DFT results

We ran PBEsol on monoclinic Y$_6$C$_3$Se$_2$S in C2/m, no. 12 (at 4.5 GPa) and found that its lowest q = 0 optical phonon frequency ν$_{opt}$ (minus sign if imaginary) is 130.3 cm^-1.
When trigonal ordered Cs$_{0.5}$Na$_{0.5}$ZnP in P-3m1, no. 164 is calculated with PBEsol, the lowest q = 0 optical phonon frequency ν$_{opt}$ (minus sign if imaginary) is 53.56 cm^-1.
We ran HSE06 on orthorhombic CaSn$_2$Se$_3$ in Immm, no. 71 (+2.25% shear strain between [001] and [010]) (remark: doubtful: the cells may differ in a second way, such as a distortion that only some of them made, so their differences needn't come from the stated change) and found that its lowest q = 0 optical phonon frequency ν$_{opt}$ (minus sign if imaginary) is 32.43 cm^-1.
We ran SevenNet-0 (machine-learned potential) on Sr5CaAg4Zn2 in C2/m (at 2 GPa) and found that its lowest q = 0 optical phonon frequency ν$_{opt}$ (minus sign if imaginary) is 32.67 cm^-1.
When C15 LaMg$_2$ in Fd-3m, no. 227 is calculated with r2SCAN, the lowest q = 0 optical phonon frequency ν$_{opt}$ (minus sign if imaginary) is 60.01 cm^-1.
We ran r2SCAN on trigonal Mg$_3$Cu$_3$S$_4$Te$_2$ in P3m1, no. 156 and found that its lowest q = 0 optical phonon frequency ν$_{opt}$ (minus sign if imaginary) is 18.00 cm^-1.
We ran PBEsol on tetragonal Rb$_5$AuO$_2$Te in P4/mmm, no. 123 (on the lattice of Rb5AgO2Te) and found that its lowest q = 0 optical phonon frequency ν$_{opt}$ (minus sign if imaginary) is 43.61 cm^-1.
When tetragonal CsLi$_2$F$_3$ in I4/mmm, no. 139 is calculated with PBEsol, the lowest q = 0 optical phonon frequency ν$_{opt}$ (minus sign if imaginary) is 100.8 cm^-1, the ⟨ε$_∞$⟩ is 2.430, the directionally averaged long-wavelength refractive index is 1.559 and the refractive index difference n$_e$ − n$_o$ is -0.001.
When orthorhombic MgCdZnS$_3$ in Imm2, no. 44 is calculated with r2SCAN, the lowest q = 0 optical phonon frequency ν$_{opt}$ (minus sign if imaginary) is 60.20 cm^-1, the orientation-averaged phonon thermal conductivity at 300 K is 10.19 W/(m K) and the directionally averaged lattice thermal conductivity at 300 K without isotope scattering is 10.56 W/(m K).
When orthorhombic Fe$_3$PtNi$_2$ in Cmmm, no. 65 is calculated with PBEsol, the lowest q = 0 optical phonon frequency ν$_{opt}$ (minus sign if imaginary) is 134.4 cm^-1.
When cubic Zr$_6$RhNi in Pm-3, no. 200 is calculated with HSE06, the lowest q = 0 optical phonon frequency ν$_{opt}$ (minus sign if imaginary) is 79.46 cm^-1.
We ran HSE06 on Zn5Ge in C2/m and found that its lowest q = 0 optical phonon frequency ν$_{opt}$ (minus sign if imaginary) is 69.03 cm^-1.
We ran PET-MAD-S 1.6 (machine-learned potential) on rhombohedral BeZn$_4$S$_4$Te in R3m, no. 160 and found that its lowest q = 0 optical phonon frequency ν$_{opt}$ (minus sign if imaginary) is 41.32 cm^-1.
When rhombohedral LaHBr$_2$ in R3m, no. 160 is calculated with HSE06+D3, the lowest q = 0 optical phonon frequency ν$_{opt}$ (minus sign if imaginary) is 94.46 cm^-1.
When PtCu3 in Pm-3m (-1.2% biaxial strain in the (001) plane) is calculated with r2SCAN, the lowest q = 0 optical phonon frequency ν$_{opt}$ (minus sign if imaginary) is 136.7 cm^-1.
We ran r2SCAN on hexagonal TaGe$_2$ in P6$_4$22, no. 181 (on the lattice of TaSi2) and found that its lowest q = 0 optical phonon frequency ν$_{opt}$ (minus sign if imaginary) is 90.61 cm^-1.